Calculated properties

Q: What does PET-OMat-S (machine-learned potential) give for Ca2CoCuO4 in Cmmm?
A: The modulus of rigidity (Hill average) is 42.38 GPa, the VRH Young's modulus is 112.9 GPa, the highest phonon frequency at q = 0 for the cell used in the calculation is 501.4 cm^-1, the Poisson's ratio (Voigt–Reuss–Hill average) is 0.332, the polycrystalline longitudinal elastic wave velocity vl is 6.140 km s⁻¹ and the transverse wave speed cT in a polycrystalline solid is 3.078 km s⁻¹.

Task: estimate the PET-OMAD-S (machine-learned potential) result for La2PSe in #15.
Answer: modulus of rigidity (Hill average) 23.86 GPa, VRH Young's modulus 63.94 GPa, highest phonon frequency at q = 0 for the cell used in the calculation 234.2 cm^-1, Poisson's ratio (Voigt–Reuss–Hill average) 0.340, polycrystalline longitudinal elastic wave velocity vl 4.080 km s⁻¹ and transverse wave speed cT in a polycrystalline solid 2.009 km s⁻¹

Task: estimate the PET-OMat-S (machine-learned potential) result for ordered CoSn0.5Ge0.5 in #14.
Answer: modulus of rigidity (Hill average) 54.35 GPa, VRH Young's modulus 142.9 GPa, Poisson's ratio (Voigt–Reuss–Hill average) 0.315, polycrystalline longitudinal elastic wave velocity vl 4.847 km s⁻¹, transverse wave speed cT in a polycrystalline solid 2.521 km s⁻¹ and Debye temperature ΘD from the average sound velocity 340.5 K

Task: estimate the PET-MAD-S 1.6+D3(BJ) (machine-learned potential) result for In7GaTe4Se4 in Pm.
Answer: modulus of rigidity (Hill average) 14.57 GPa, VRH Young's modulus 36.95 GPa and Poisson's ratio (Voigt–Reuss–Hill average) 0.268

Q: What does GGA-PBEsol give for ordered InSb0.75P0.25 in #215?
A: The modulus of rigidity (Hill average) is 21.68 GPa, the VRH Young's modulus is 56.43 GPa, the highest phonon frequency at q = 0 for the cell used in the calculation is 273.4 cm^-1, the energy relative to the composition-weighted average of InP and InSb in their F-43m forms is 33.26 meV/atom, the Poisson's ratio (Voigt–Reuss–Hill average) is 0.301 and the empirically estimated Vickers hardness is 3.273 GPa.

Q: What does MACE-MPA-0 (machine-learned potential) give for AlSnS2 in #166?
A: The modulus of rigidity (Hill average) is 20.79 GPa, the VRH Young's modulus is 55.70 GPa, the C11 is 112.9 GPa, the C12 is 49.21 GPa, the C13 is -3.01 GPa and the C33 is 212.6 GPa.

Q: What does PET-OMat-S (machine-learned potential) give for CuZnAs in #186?
A: The modulus of rigidity (Hill average) is 24.65 GPa, the VRH Young's modulus is 66.10 GPa, the C11 is 144.8 GPa, the C12 is 68.06 GPa, the C13 is 37.95 GPa and the C33 is 82.83 GPa.

Task: estimate the MACE-MPA-0 (machine-learned potential) result for Sc3Ir2Co in #164.
Answer: modulus of rigidity (Hill average) 68.83 GPa, VRH Young's modulus 179.2 GPa, C11 243.0 GPa, C12 106.6 GPa, C13 103.7 GPa and C33 244.4 GPa

Task: estimate the MACE-MPA-0+D3(BJ) (machine-learned potential) result for Cu3VSeS3 in #160.
Answer: modulus of rigidity (Hill average) 30.48 GPa, VRH Young's modulus 75.94 GPa, highest phonon frequency at q = 0 for the cell used in the calculation 413.3 cm^-1, energy relative to the composition-weighted average of Cu3VSe4 and Cu3VS4 in their P-43m forms -3.806 meV/atom, Poisson's ratio (Voigt–Reuss–Hill average) 0.246 and polycrystalline longitudinal elastic wave velocity vl 4.489 km s⁻¹

Q: What does SevenNet-l3i5 (machine-learned potential) give for CaIrInGa2Al in #51?
A: The modulus of rigidity (Hill average) is 19.57 GPa, the VRH Young's modulus is 53.91 GPa, the Poisson's ratio (Voigt–Reuss–Hill average) is 0.378, the polycrystalline longitudinal elastic wave velocity vl is 3.721 km s⁻¹, the transverse wave speed cT in a polycrystalline solid is 1.649 km s⁻¹ and the Debye temperature ΘD from the average sound velocity is 205.0 K.

Task: estimate the PET-MAD-S 1.6 (machine-learned potential) result for CaScSe2 in #166.
Answer: modulus of rigidity (Hill average) 39.37 GPa, VRH Young's modulus 98.71 GPa, C11 116.4 GPa, C12 33.44 GPa, C13 49.89 GPa and C33 101.5 GPa

Task: estimate the PET-OMat-S (machine-learned potential) result for LaIr2Al3 in #63.
Answer: modulus of rigidity (Hill average) 47.72 GPa, VRH Young's modulus 126.3 GPa, Poisson's ratio (Voigt–Reuss–Hill average) 0.323, polycrystalline longitudinal elastic wave velocity vl 4.506 km s⁻¹, transverse wave speed cT in a polycrystalline solid 2.304 km s⁻¹ and Debye temperature ΘD from the average sound velocity 290.0 K

Q: What does PET-OMat-S (machine-learned potential) give for Cd3Hg2Zn2S7 in #160?
A: The modulus of rigidity (Hill average) is 19.32 GPa, the VRH Young's modulus is 51.83 GPa, the C11 is 82.02 GPa, the C12 is 38.60 GPa, the C13 is 37.59 GPa and the C33 is 99.65 GPa.

Q: What does MACE-MPA-0 (machine-learned potential) give for Cs2SeTe2 in #36 (remark: doubtful: it relaxed to a cell whose proportions differ from the given one's by over 8%)?
A: The modulus of rigidity (Hill average) is 4.46 GPa, the VRH Young's modulus is 11.61 GPa, the highest phonon frequency at q = 0 for the cell used in the calculation is 200.1 cm^-1, the Poisson's ratio (Voigt–Reuss–Hill average) is 0.301, the polycrystalline longitudinal elastic wave velocity vl is 1.938 km s⁻¹ and the transverse wave speed cT in a polycrystalline solid is 1.033 km s⁻¹.

Task: estimate the PET-MAD-S 1.6 (machine-learned potential) result for Mg8Hf3ZrPb4 in I4/mmm.
Answer: modulus of rigidity (Hill average) 37.15 GPa, VRH Young's modulus 92.33 GPa, highest phonon frequency at q = 0 for the cell used in the calculation 284.1 cm^-1, energy relative to the composition-weighted average of Mg2HfPb and Mg2ZrPb in their P4/mmm forms 0.183 meV/atom, Poisson's ratio (Voigt–Reuss–Hill average) 0.243 and polycrystalline longitudinal elastic wave velocity vl 3.760 km s⁻¹

Q: What does GGA-PBEsol give for Sr4Al2Ge2AsP in Pm?
A: The modulus of rigidity (Hill average) is 20.05 GPa, the VRH Young's modulus is 50.28 GPa, the highest phonon frequency at q = 0 for the cell used in the calculation is 456.0 cm^-1, the energy relative to the composition-weighted average of Sr2AlGeP and Sr2AlGeAs in their P21/m forms is 0.538 meV/atom, the Poisson's ratio (Voigt–Reuss–Hill average) is 0.254 and the polycrystalline longitudinal elastic wave velocity vl is 3.969 km s⁻¹.

Task: estimate the SevenNet-0 (machine-learned potential) result for Ti6AlInO2 in #38.
Answer: modulus of rigidity (Hill average) 42.96 GPa, VRH Young's modulus 115.5 GPa, highest phonon frequency at q = 0 for the cell used in the calculation 398.5 cm^-1, energy relative to the composition-weighted average of Ti3InO and Ti3AlO in their Cmcm forms 10.07 meV/atom, Poisson's ratio (Voigt–Reuss–Hill average) 0.344 and polycrystalline longitudinal elastic wave velocity vl 5.868 km s⁻¹

Q: What does HSE06 hybrid DFT give for zircon-type LaVO4?
A: The modulus of rigidity (Hill average) is 37.20 GPa, the VRH Young's modulus is 100.9 GPa, the C11 is 197.8 GPa, the C12 is 38.64 GPa, the C13 is 80.17 GPa and the C33 is 301.4 GPa.

Task: estimate the GGA-PBEsol result for Cu2InAlSe4 in #121.
Answer: modulus of rigidity (Hill average) 25.13 GPa, VRH Young's modulus 67.16 GPa, C11 88.86 GPa, C12 59.55 GPa, C13 57.43 GPa and C33 88.73 GPa

Q: What does GGA-PBEsol give for Ni4SnSiO8 in #216?
A: The modulus of rigidity (Hill average) is 55.74 GPa, the VRH Young's modulus is 152.7 GPa, the highest phonon frequency at q = 0 for the cell used in the calculation is 732.1 cm^-1, the maximum site-projected spin moment is 1.538 μ_B, the energy relative to the composition-weighted average of Ni2SiO4 and Ni2SnO4 in their Fd-3m forms is 21.09 meV/atom and the Poisson's ratio (Voigt–Reuss–Hill average) is 0.369.

Task: estimate the MACE-MPA-0 (machine-learned potential) result for Hf3AuCu2Zn3 in #189 (remark: doubtful: it relaxed to a cell whose proportions differ from the given one's by over 8%).
Answer: modulus of rigidity (Hill average) 39.38 GPa, VRH Young's modulus 106.8 GPa, C11 184.9 GPa, C12 78.13 GPa, C13 114.5 GPa and C33 130.9 GPa

Q: What does r2SCAN meta-GGA give for CsTiTe2 in C2/c?
A: The modulus of rigidity (Hill average) is 5.79 GPa, the VRH Young's modulus is 15.01 GPa, the maximum site-projected spin moment is 0.969 μ_B, the Poisson's ratio (Voigt–Reuss–Hill average) is 0.296, the polycrystalline longitudinal elastic wave velocity vl is 2.174 km s⁻¹ and the transverse wave speed cT in a polycrystalline solid is 1.171 km s⁻¹.

Task: estimate the MACE-MPA-0 (machine-learned potential) result for Ga4BNP4 in #8.
Answer: modulus of rigidity (Hill average) 42.37 GPa, VRH Young's modulus 108.9 GPa, Poisson's ratio (Voigt–Reuss–Hill average) 0.285, polycrystalline longitudinal elastic wave velocity vl 5.797 km s⁻¹, transverse wave speed cT in a polycrystalline solid 3.179 km s⁻¹ and Debye temperature ΘD from the average sound velocity 410.9 K

Task: estimate the r2SCAN meta-GGA result for Cs8S2TeSe in #12.
Answer: modulus of rigidity (Hill average) 4.81 GPa, VRH Young's modulus 12.89 GPa, energy relative to the composition-weighted average of Cs4SSe and Cs4STe in their R-3m forms 1.381 meV/atom, Poisson's ratio (Voigt–Reuss–Hill average) 0.341, polycrystalline longitudinal elastic wave velocity vl 2.323 km s⁻¹ and transverse wave speed cT in a polycrystalline solid 1.142 km s⁻¹